First-principles data

When ordered Cd₀.₅Zn₀.₅Te(100) in Pmn2₁ (4.5 Å film) is calculated with BLYP+D3(BJ) (remark: doubtful: it includes the strain energy of another functional's geometry), the surface energy γ is 0.50 J m⁻².
We ran optB88-vdW on the (11-20) surface of NiFe in P-6m2 (6.2 Å film) (remark: doubtful: it includes the strain energy of another functional's geometry) and found that its surface energy γ is 2.70 J m⁻².
We ran WC on Li1 N3 Si2(110) in Cmc2₁ (13.8 Å film) (remark: doubtful: it includes the strain energy of another functional's geometry) and found that its surface energy γ is 1.80 J m⁻².
When the (11-20) surface of Cd2SeTe in R3m (8.9 Å film) is calculated with PET-OMat-S (machine-learned potential), the surface energy γ is 0.19 J m⁻².
When Be1 Os2 Si1(110) in Fm3̄m (6.1 Å film) is calculated with GGA-PBEsol, the surface energy γ is 2.67 J m⁻².
We ran PET-MAD-S 1.6 (machine-learned potential) on Ag1 Th2(101) in I4/mcm (11.3 Å film) and found that its surface energy γ is 1.29 J m⁻².
We ran DFT-LDA on the (001) surface of MnS (manganese monosulfide) in Fm3̄m (9.9 Å film) (remark: not the ground state) and found that its surface energy γ is 0.68 J m⁻².
We ran r2SCAN meta-GGA on Re1 Si1 Zr1(101̄0) in P6̄2m (6.0 Å film) (remark: doubtful: it includes the strain energy of another functional's geometry) and found that its surface energy γ is 2.88 J m⁻².
We ran MACE-MPA-0 (machine-learned potential) on the (010) surface of Li₂CuO₂ (dilithium cuprate) in Immm (7.4 Å film) and found that its surface energy γ is 0.67 J m⁻².
We ran DFT-LDA on ilmenite cadmium metastannate(0001) (4.9 Å film) and found that its surface energy γ is 0.73 J m⁻².
When Lu4 O1 S5(100) in C2 (4.9 Å film) is calculated with PET-MAD-S 1.6 (machine-learned potential), the surface energy γ is 0.73 J m⁻².
When the (10-10) surface of wurtzite GaSb in P63mc (14.9 Å film) is calculated with PBE+D3(BJ) (remark: doubtful: it includes the strain energy of another functional's geometry), the surface energy γ is 0.59 J m⁻².